Computed values

Task: estimate the r2SCAN meta-GGA result for the (110) monoclinic BaCuGa surface [C2/m].
Answer: vacuum work function 2.11 eV

Task: estimate the r2SCAN+U result for orthorhombic LiHgVO4 [Imma].
Answer: formation energy per atom -1.80 eV per atom

Q: What does r2SCAN+rVV10 give for tetragonal MgCdZn2Se4 [I-42m]?
A: The calculated Eg is 1.91 eV.

Task: estimate the r2SCAN+rVV10 result for sulvanite Cu3NbS4 [P-43m].
Answer: net spin moment 0.00 μB per atom

Task: estimate the r2SCAN meta-GGA result for the (100) surface of Li2BaSnSe4 [I-42m].
Answer: E_surf 0.40 J/m2

Q: What does r2SCAN+D4 give for trigonal La6GaTe5 [P-3m1]?
A: The formation energy per atom is -1.62 eV per atom.

Q: What does r2SCAN meta-GGA give for the (131) surface of Ta5AlC6 [C2/m]?
A: The vacuum work function is 3.58 eV.

Q: What does HSEsol give for In23NbSb8S48 [Pm]?
A: The calculated band gap with SOC is 0.83 eV, the crystallographic density Dx is 4.75 g/cm³ and the energy relative to competing phases is 53 meV/atom.

Q: What does r2SCAN meta-GGA give for tetragonal Ni2Ir3Pt3 [P4/nmm]?
A: The modulus of elasticity in shear is 142 GPa and the Young's modulus of elasticity is 365 GPa.

Q: What does DFT-LDA give for MoIrPt7 [Fmm2]?
A: The net spin moment is 0.00 μB per atom.

Task: estimate the r2SCAN meta-GGA result for the (20-21) trigonal MnCoSb2 surface [P-3m1].
Answer: vacuum work function 4.52 eV

Task: estimate the r2SCAN meta-GGA result for the (100) surface of Ba3Sc2Te2O12 [P42/mcm].
Answer: E_surf 1.14 J/m2